First-principles data

We ran DFT-PBEsol on Mo_Al at the Σ5 (310)[001] STGB in L1₂ Al₃Sc (areal solute density 1/1.06 nm⁻²) (remark: not checked against measurements) and found that its energy of the solute at its most stable segregation site minus that on a substitutional site in bulk Al₃Sc is -1.48 eV.